Computed values

| Formula | Space group | Case | Functional | Remark | Heat of solution from its element [eV] |
|---|---|---|---|---|---|
| LuPt2Si | Pnma | dilute P solute | r2SCAN | it replaces Si; with a chemical potential of -1.17 eV for the replaced atom | -0.79 |